{"formula": "Ca4In2O", "sg": "I41/amd", "xc": "DFT-r2SCAN", "mean Bader atomic volume of calcium [Å³]": 15.2, "mean Bader atomic volume of indium [Å³]": 44.9, "mean Bader atomic volume of oxygen [Å³]": 16.6}
{"formula": "K4PH", "sg": "C2/c, monoclinic", "xc": "r2SCAN+rVV10", "DOS effective mass md* of the conduction band [m_e]": 1.3, "300 K effective density of conduction-band states NC [cm⁻³]": 3.9e+19, "ΔE to next CB [eV]": 0.54, "mh* [m_e]": 4.0, "mdh* [m_e]": 8.2, "Nv at room temperature [cm⁻³]": 5.9e+20}